First-principles data

crystal	space group	functional	result
TiMn₂Te₄	Cmmm	r²SCAN	largest atomic magnetic moment 4.38 μB; magnetisation μ_0M 0.00 T; unsigned degree of spin polarisation at E_F 0.00 %; energy gain of the FM state over the most stable alternative spin configuration -9 meV per magnetic atom
CaRuSiSe5	P21	r²SCAN	V/N 23.6 Å³/atom